1. Ti4Nb4Zn in I4/mmm: r2SCAN meta-GGA elastic constant (C11) 202 GPa, elastic constant (C12) 96.3 GPa, elastic constant (C13) 120 GPa, elastic constant (C33) 184 GPa, elastic constant (C44) 45.6 GPa, elastic constant (C66) 50.4 GPa
2. FOSb in Pbca: r2SCAN+rVV10 elastic constant (C44) 33.1 GPa, elastic constant (C55) 21.1 GPa, elastic constant (C66) 13.0 GPa